{"formula": "Sr3Ta6Si4O26", "sg": "P-62m", "case": "silicon vacancy", "xc": "r2SCAN with HSE06 band edges", "no. of unpaired e⁻ (charge +4)": 2}